DFT-r2SCAN run on Zn2SO (P-4m2) (remark: doubtful: the cell and its end members may not have kept one structure) finished: energy of mixing from ZnS and ZnO in the F-43m structure = 104.0 meV/atom